## rocksalt magnesium monoxide, Pd incorporated on the Mg sublattice, charge +2, atom: Mg with 6 O at 2.06 to 2.14 Å, 3.0 Å from the defect
r²SCAN ΔSCF results
remark: such values missed their lab check, which had only other elements; the frozen core may make Mg's shifts 10 to 20% too large
Mg 2p XPS chemical shift relative to the defect-free host: 0.78 eV
initial-state Mg 2p binding-energy shift with respect to the pristine crystal: 0.82 eV
final-state term of the Mg 2p CLS (referenced to the defect-free bulk): -0.04 eV

## zincblende gallium monoarsenide [F4̄3m], Mg incorporated on the Ga sublattice next to Te incorporated on the As sublattice, charge 0, atom: Mg with 3 As at 2.51 Å and 1 Te at 2.75 Å, part of the defect
PBEsol ΔSCF on r²SCAN geometries results
remark: such values missed their lab check, which had only other elements; one k-point can split like atoms by about 0.3 eV; the frozen core may make Mg's shifts 10 to 20% too large
Mg 2p binding energy minus that of magnesium substituting for gallium in charge state -1: 0.44 eV

## monoclinic zirconium(IV) oxide, Mg incorporated on the Zr sublattice next to N incorporated on the O sublattice, charge +3, on the O site with 3 Zr at 2.05 to 2.16 Å, atom: Mg with 6 O at 1.96 to 2.24 Å, part of the defect
PBEsol ΔSCF on r²SCAN geometries results
remark: such values missed their lab check, which had only other elements; the frozen core may make Mg's shifts 10 to 20% too large
Mg 2p binding energy minus that of magnesium substituting for zirconium in charge state -2: 0.98 eV

## ordered Hf₀.₅Zr₀.₅O₂ [Pc], Mg incorporated on the Hf sublattice next to Y incorporated on the Zr sublattice, polar orthorhombic phase, Hf and Zr in alternate (001) planes, charge -1, atom: Mg with 6 O at 1.99 to 2.22 Å, part of the defect
PBEsol ΔSCF on r²SCAN geometries results
remark: such values missed their lab check, which had only other elements; the frozen core may make Mg's shifts 10 to 20% too large
Mg 2p binding energy minus that of magnesium substituting for hafnium in charge state -2: 0.14 eV

## α-aluminum(III) oxide [R3̄c], Ga incorporated on the Al sublattice next to Mg incorporated on the Al sublattice, charge -1, atom: Mg with 6 O at 1.94 to 2.09 Å, part of the defect
PBEsol ΔSCF on r²SCAN geometries results
remark: such values missed their lab check, which had only other elements; the frozen core may make Mg's shifts 10 to 20% too large
Mg 2p binding energy minus that of magnesium substituting for aluminum in charge state -1: 0.01 eV

## cubic diamond (carbon), Mg at a substitutional site next to Mg at a substitutional site, charge -2, atom: Mg with 6 C at 1.94 to 2.29 Å and 1 Mg at 2.12 Å, part of the defect
PBEsol ΔSCF on r²SCAN geometries results
remark: such values missed their lab check, which had only other elements; one k-point can split like atoms by about 0.3 eV; the frozen core may make Mg's shifts 10 to 20% too large
Mg 2p binding energy minus that of magnesium substituting for carbon in charge state -2: 1.04 eV

## rhombohedral lanthanum aluminium oxide, F incorporated on the O sublattice next to Mg incorporated on the Al sublattice, charge 0, atom: Mg with 5 O at 1.95 to 1.99 Å and 1 F at 2.02 Å, part of the defect
HSE06 ΔSCF on r²SCAN geometries results
remark: such values missed their lab check, which had only other elements; the frozen core may make Mg's shifts 10 to 20% too large
Mg 2p binding energy minus that of magnesium substituting for aluminum in charge state -1: 0.49 eV